NiSbSe in Pmn2₁, with the lattice vectors of CuSbSe
functional: PBEsol
DOS near EF (about ±0.2 eV): 0.622 states/eV per atom
Drude plasma energy ħω_p averaged over directions: 4.070 eV
ρ × λ (directional average): 13.82 10⁻¹⁶ Ω m²

PdAu₂In in P4/mmm
functional: MS0
DOS near EF (about ±0.2 eV): 0.445 states/eV per atom
average vF: 6.894 10⁵ m/s

Cu3Au-type VPt₃, +3% strain along [001], no Poisson relaxation
functional: HISS
DOS near EF (about ±0.2 eV): 0.329 states/eV per atom
spin polarisation of the electronic states near the Fermi level: 60.27 %
largest single-site spin moment (m_max): 2.022 μ_B
ΔE vs. the undeformed cell: 15.49 meV per atom
applied uniaxial stress (σ > 0 for tension): 10.34 GPa
lab value: unstrained VPt3 (phase not stated): ordered moment = 1 μB (for V, 1.7 K, atomically ordered)

Mo₂TiTe₆ in R-3, with the lattice vectors of Hf₂TiTe₆
functional: rVV10
DOS near EF (about ±0.2 eV): 0.789 states/eV per atom
spin polarisation of the electronic states near the Fermi level: 30.00 %
largest single-site spin moment (m_max): 1.717 μ_B

ZnTiGa₂ in P4/mmm
functional: r²SCAN
DOS near EF (about ±0.2 eV): 0.257 states/eV per atom
average vF: 7.382 10⁵ m/s

Pt₂Se₃Te in P3m1, -2% uniaxial deformation along [1-100]
functional: optB88-vdW
DOS near EF (about ±0.2 eV): 0.283 states/eV per atom
ΔE vs. the undeformed cell: 2.939 meV per atom
applied uniaxial stress (σ > 0 for tension): -2.032 GPa

NbW in Cmmm
functional: vdW-DF3-opt2
DOS near EF (about ±0.2 eV): 0.609 states/eV per atom
average vF: 7.701 10⁵ m/s
Drude plasma energy ħω_p averaged over directions: 8.130 eV
ρ × λ (directional average): 6.732 10⁻¹⁶ Ω m²

Pd₃TeS₃Se₂ in Cm
functional: PBEsol
remark: doubtful: the average over energy may be far from the value at the Fermi level itself, and can even change the other way
DOS near EF (about ±0.2 eV): 0.407 states/eV per atom

Zr2Se in P63/mmc, +1% biaxial strain in the (11-20) plane
functional: TPSS
DOS near EF (about ±0.2 eV): 0.538 states/eV per atom

ZrTi₃Ag₄ in P4mm
functional: HISS
DOS near EF (about ±0.2 eV): 0.445 states/eV per atom

Zr₂PdSb₃ in P-4m2
functional: HISS
DOS near EF (about ±0.2 eV): 0.334 states/eV per atom

Ti₃In in I4/mmm, +1% uniaxial deformation along [001]
functional: PBEsol
DOS near EF (about ±0.2 eV): 0.953 states/eV per atom
average vF: 2.419 10⁵ m/s
ΔE vs. the undeformed cell: 0.746 meV per atom
applied uniaxial stress (σ > 0 for tension): 1.271 GPa

Nb₄ZnGeC₂ in P-6m2, with the lattice vectors of Nb₄AlGeC₂
functional: HSE06
DOS near EF (about ±0.2 eV): 0.349 states/eV per atom

GeSi₆C in R3m, at a pressure of 5 GPa
functional: HSE06
DOS near EF (about ±0.2 eV): 0.019 states/eV per atom

HfTaNbIr in F-43m
functional: mBEEF
DOS near EF (about ±0.2 eV): 0.776 states/eV per atom
average vF: 3.644 10⁵ m/s

SrCu2Zn in R-3m
functional: r2SCAN+D3(BJ)-ATM
DOS near EF (about ±0.2 eV): 0.419 states/eV per atom
average vF: 7.427 10⁵ m/s

TaVB4 in P6/mmm, on the lattice of ScVB4
functional: MS-B86bl
DOS near EF (about ±0.2 eV): 0.487 states/eV per atom

MoNi₂Al in P4/mmm, +1.5% [110]/[001] shear strain
functional: HSE06
DOS near EF (about ±0.2 eV): 0.597 states/eV per atom
average vF: 4.519 10⁵ m/s
ΔE vs. the undeformed cell: 1.241 meV per atom
shear stress τ: 2.208 GPa

D022 VNi3 in I4/mmm
functional: r2SCAN+rVV10
DOS near EF (about ±0.2 eV): 0.615 states/eV per atom
average vF: 2.916 10⁵ m/s

BaCaPtGa in R3m
functional: TM
DOS near EF (about ±0.2 eV): 0.964 states/eV per atom

MgCu₂In in P4/mmm
functional: WC
DOS near EF (about ±0.2 eV): 0.283 states/eV per atom
average vF: 10.21 10⁵ m/s

Mg₄ScAg in P4/mmm
functional: AM05+SOC
DOS near EF (about ±0.2 eV): 0.710 states/eV per atom

WVGeSi3 in Cm
functional: SOGGA11
DOS near EF (about ±0.2 eV): 0.356 states/eV per atom

YGaH₆ in R-3m
functional: PBEsol
DOS near EF (about ±0.2 eV): 0.113 states/eV per atom